Computed values

Within revTPSS, C5Ti2WZr2 (space group R3m) (remark: doubtful: it includes the strain energy of another functional's geometry) is found to have a formation energy of -0.79 eV per atom.

C10H10F2CdN6O2 (space group P-1) was studied in rVV10, where its formation energy equals -0.41 eV per atom.

Within PET-OMAD-S (machine-learned potential), Ag3Cd (space group Pnma) is found to have a formation energy of -0.05 eV per atom.

In3NaSb2Te2 (space group P-4m2) was studied in SCAN+rVV10, where its formation energy equals -0.38 eV per atom.

CuAl2NSe2 (space group I-4m2) was studied in DFT (PBEsol), where its formation energy equals -0.69 eV per atom.

Hg2Se2Te5Zn5 (space group R3m) was studied in r2SCAN meta-GGA, where its formation energy equals -0.48 eV per atom.

Within SevenNet-0+D3(BJ) (machine-learned potential), C8H2F4O4 (space group C2/m) (remark: doubtful: it relaxed to a cell whose proportions differ from the given one's by over 8%) is found to have a formation energy of -0.85 eV per atom.

Within RPA@PBEsol, Ag3CoTi4 (space group P4/mmm) (remark: doubtful: it includes the strain energy of another functional's geometry) is found to have a formation energy of -0.02 eV per atom.